Calculated properties

According to r2SCAN, harmonic, hexagonal Ga1 N2 Ti3 (P63/mmc, #194) has a frequency of the lowest-lying optic mode at the Brillouin-zone centre (r²SCAN, imaginary taken as negative) of 83 cm-1, a largest vibrational wavenumber at the Brillouin-zone centre (r2SCAN, LO shift omitted) of 566 cm-1, a lowest r2SCAN vibrational frequency among modes that double the unit cell (negative for an imaginary mode) of 45 cm-1, a frequency of the leading phonon instability in r²SCAN (negative, 0 if no mode is unstable) of 0 cm-1, a highest phonon frequency calculated with r2SCAN of 596 cm-1 and an avg. phonon freq. (DFT, r2SCAN) of 339 cm-1.
According to r2SCAN, harmonic, MoSi2-type TaNi2 has a frequency of the lowest-lying optic mode at the Brillouin-zone centre (r²SCAN, imaginary taken as negative) of 175 cm-1, a largest vibrational wavenumber at the Brillouin-zone centre (r2SCAN, LO shift omitted) of 258 cm-1, a lowest r2SCAN vibrational frequency among modes that double the unit cell (negative for an imaginary mode) of -10 cm-1, a frequency of the leading phonon instability in r²SCAN (negative, 0 if no mode is unstable) of -10 cm-1 and a highest phonon frequency calculated with r2SCAN of 270 cm-1.
According to r2SCAN, harmonic, rhombohedral C1 N1 Ti2 (R-3m, #166) has a frequency of the lowest-lying optic mode at the Brillouin-zone centre (r²SCAN, imaginary taken as negative) of 222 cm-1, a largest vibrational wavenumber at the Brillouin-zone centre (r2SCAN, LO shift omitted) of 715 cm-1, a lowest r2SCAN vibrational frequency among modes that double the unit cell (negative for an imaginary mode) of 156 cm-1, a frequency of the leading phonon instability in r²SCAN (negative, 0 if no mode is unstable) of 0 cm-1, a highest phonon frequency calculated with r2SCAN of 717 cm-1 and an avg. phonon freq. (DFT, r2SCAN) of 423 cm-1.
According to r2SCAN, harmonic, hexagonal Ca2 Ge3 Pd1 (P6/mmm, #191) has a frequency of the lowest-lying optic mode at the Brillouin-zone centre (r²SCAN, imaginary taken as negative) of 85 cm-1, a largest vibrational wavenumber at the Brillouin-zone centre (r2SCAN, LO shift omitted) of 253 cm-1, a lowest r2SCAN vibrational frequency among modes that double the unit cell (negative for an imaginary mode) of 52 cm-1, a frequency of the leading phonon instability in r²SCAN (negative, 0 if no mode is unstable) of 0 cm-1, a highest phonon frequency calculated with r2SCAN of 267 cm-1 and an avg. phonon freq. (DFT, r2SCAN) of 149 cm-1.
According to r2SCAN+rVV10, harmonic, monoclinic B2 Mg1 O4 (C2/c, #15) has a frequency of the lowest-lying optic mode at the Brillouin-zone centre (r²SCAN, imaginary taken as negative) of 235 cm-1, a largest vibrational wavenumber at the Brillouin-zone centre (r2SCAN, LO shift omitted) of 1147 cm-1, a lowest r2SCAN vibrational frequency among modes that double the unit cell (negative for an imaginary mode) of 109 cm-1, a frequency of the leading phonon instability in r²SCAN (negative, 0 if no mode is unstable) of 0 cm-1, a highest phonon frequency calculated with r2SCAN of 1290 cm-1 and an avg. phonon freq. (DFT, r2SCAN) of 628 cm-1.
At the r2SCAN+rVV10, harmonic level, rhombohedral Bi2 S3 (R-3m, #166) shows a frequency of the lowest-lying optic mode at the Brillouin-zone centre (r²SCAN, imaginary taken as negative) of 41 cm-1, a largest vibrational wavenumber at the Brillouin-zone centre (r2SCAN, LO shift omitted) of 269 cm-1, a lowest r2SCAN vibrational frequency among modes that double the unit cell (negative for an imaginary mode) of 17 cm-1, a frequency of the leading phonon instability in r²SCAN (negative, 0 if no mode is unstable) of 0 cm-1, a highest phonon frequency calculated with r2SCAN of 270 cm-1 and an avg. phonon freq. (DFT, r2SCAN) of 149 cm-1.
At the r2SCAN, harmonic level, trigonal N2 O1 Ti6 (P-31m, #162) shows a frequency of the lowest-lying optic mode at the Brillouin-zone centre (r²SCAN, imaginary taken as negative) of 186 cm-1, a largest vibrational wavenumber at the Brillouin-zone centre (r2SCAN, LO shift omitted) of 593 cm-1, a lowest r2SCAN vibrational frequency among modes that double the unit cell (negative for an imaginary mode) of 130 cm-1, a frequency of the leading phonon instability in r²SCAN (negative, 0 if no mode is unstable) of 0 cm-1, a highest phonon frequency calculated with r2SCAN of 595 cm-1 and an avg. phonon freq. (DFT, r2SCAN) of 333 cm-1.
At the r2SCAN, harmonic level, ScPt2In2 (P-3m1) shows a frequency of the lowest-lying optic mode at the Brillouin-zone centre (r²SCAN, imaginary taken as negative) of 81 cm-1, a largest vibrational wavenumber at the Brillouin-zone centre (r2SCAN, LO shift omitted) of 226 cm-1, a lowest r2SCAN vibrational frequency among modes that double the unit cell (negative for an imaginary mode) of 47 cm-1, a frequency of the leading phonon instability in r²SCAN (negative, 0 if no mode is unstable) of 0 cm-1, a highest phonon frequency calculated with r2SCAN of 259 cm-1 and an avg. phonon freq. (DFT, r2SCAN) of 128 cm-1.